Simulation summary

| Compound | Symmetry | System | Theory | Result |
|---|---|---|---|---|
| Ca3Mg5F16 | P2/c | (410) surface | r²SCAN+rVV10 | E_surf 0.85 J/m² |
| Cu₂Ni₉NbLi₂Sb₄ | I4/mmm, No. 139 | - | r²SCAN | net magnetization 0.00 μB/atom |
| As₂P₉ | C2/c, No. 15 | - | vdW-DF3-opt2 | cell volume per atom 22.4 Å³/atom |
| In₂C₃N₆ | R-3c, No. 167 | - | r²SCAN | clamped-ion permittivity ε∞ computed with the r2SCAN functional 3.82 |